Crystal & Space group & System & Theory & Remark & Result \\
\hline
α-P3N5 & C2/c & Se substituting for N (site 3 of 3), 1 in 30 & TASK & - & net magnetic moment of the simulation cell (spin only) 0.999 Bohr magnetons; largest local spin magnetic moment μ$_{spin}$ 0.189 Bohr magnetons \\
MnBi2GeS6 & R3 & neutral Mn-on-Bi antisite (site 2 of 2), 30-atom cell & AM05 & not the ground state; doubtful: the moment doesn't fit the electron count, so bands are partly filled on this k-mesh & net magnetic moment of the simulation cell (spin only) 14.68 Bohr magnetons; largest local spin magnetic moment μ$_{spin}$ 4.075 Bohr magnetons \\
AlGa$_{2}$In$_{3}$As$_{6}$ & Pm & Er substitutional on Al, 1-in-4 replacement & PBEsol & doubtful & net magnetic moment of the simulation cell (spin only) 2.761 Bohr magnetons; largest local spin magnetic moment μ$_{spin}$ 2.637 Bohr magnetons \\
Ag$_{4}$TeO$_{4}$S & P2$_{1}$3 & Zn substitutional on Ag (3-fold site), 1-in-16 replacement & r2SCAN+D3(BJ) & doubtful & net magnetic moment of the simulation cell (spin only) 0.926 Bohr magnetons \\
Cu$_{2}$Ti$_{3}$O & P4$_{1}$32 & Mn substitutional on Cu, 1-in-8 replacement & r2SCAN & doubtful & net magnetic moment of the simulation cell (spin only) 0.117 Bohr magnetons \\
scheelite-type ZrSiO$_{4}$ & - & Be substitutional on Si, 1-in-4 replacement & TM & - & net magnetic moment of the simulation cell (spin only) 2.001 Bohr magnetons; largest local spin magnetic moment μ$_{spin}$ 0.547 Bohr magnetons \\
Sr3LaFe4O12 & Im-3m & neutral O vacancy, 40-atom cell & PBEsol & doubtful & net magnetic moment of the simulation cell (spin only) 26.15 Bohr magnetons \\
AlBAs2 & P-4m2 & C substituting for B, 1 in 8 & HSE06 & doubtful & net magnetic moment of the simulation cell (spin only) 0.500 Bohr magnetons; largest local spin magnetic moment μ$_{spin}$ 0.093 Bohr magnetons \\
TaGdO$_{4}$ & P2/c & La substitutional on Gd, 1-in-4 replacement & PBEsol & - & net magnetic moment of the simulation cell (spin only) 21 Bohr magnetons; largest local spin magnetic moment μ$_{spin}$ 6.873 Bohr magnetons \\
β-NaFeO2-type MgSiN$_{2}$ & - & Ge substitutional on N (site 2 of 2), 1-in-16 replacement & vdW-DF-cx & - & net magnetic moment of the simulation cell (spin only) 1 Bohr magnetons; largest local spin magnetic moment μ$_{spin}$ 0.479 Bohr magnetons \\
thortveitite-type In$_{2}$Ge$_{2}$O$_{7}$ & - & B substitutional on Ge, 1-in-6 replacement & PBEsol & - & net magnetic moment of the simulation cell (spin only) 1 Bohr magnetons; largest local spin magnetic moment μ$_{spin}$ 0.358 Bohr magnetons \\
Zn$_{2}$SiO$_{4}$ & I$\bar{4}$2d & Mn substitutional on Si, 1-in-4 replacement & vdW-DF-cx & - & net magnetic moment of the simulation cell (spin only) 3 Bohr magnetons; largest local spin magnetic moment μ$_{spin}$ 2.570 Bohr magnetons \\
Cd$_{12}$Be$_{3}$As$_{2}$Se$_{13}$ & I$\bar{4}$ & well-separated dopants & OFR2 & doubtful: the moment doesn't fit the electron count, so bands are partly filled on this k-mesh & net magnetic moment of the simulation cell (spin only) 1.796 Bohr magnetons; largest local spin magnetic moment μ$_{spin}$ 0.188 Bohr magnetons \\
ilmenite TiMgO$_{3}$ & - & Cu substitutional on Ti, x_Cu = 12.5% & r2SCAN & - & net magnetic moment of the simulation cell (spin only) 1 Bohr magnetons; largest local spin magnetic moment μ$_{spin}$ 0.559 Bohr magnetons \\
wurtzite CdS & P6$_{3}$mc & W substitutional on Cd, 1-in-18 replacement & PBEsol & doubtful: the moment doesn't fit the electron count, so bands are partly filled on this k-mesh & net magnetic moment of the simulation cell (spin only) 0.505 Bohr magnetons; largest local spin magnetic moment μ$_{spin}$ 0.232 Bohr magnetons \\
TaAlPb$_{2}$O$_{6}$ & Fm$\bar{3}$m & Ti substitutional on Al, 1-in-4 replacement & PBEsol & doubtful & net magnetic moment of the simulation cell (spin only) 0.111 Bohr magnetons; largest local spin magnetic moment μ$_{spin}$ 0.056 Bohr magnetons \\